Calculated properties

[DFT-HSE06] AlN (aluminum nitride), Mg–Ti defect pair (MgAl–TiAl), charge +1, spin 1/2, about Cs symmetry, nucleus: Al with 4 N at 1.87 to 1.91 Å, 1.91 Å from the atom with the most spin: ²⁷Al quadrupolar coupling constant = 5.71 MHz, quadrupolar asymmetry parameter ηQ = 0.23, N↑ − N↓ in the atom's Voronoi cell = -0.002 electrons, integrated s spin density inside the atomic PAW sphere = -0.003 electrons, atomic p spin population ρp (PAW sphere) = -0.004 electrons, integrated d spin density inside the atomic PAW sphere = 0.004 electrons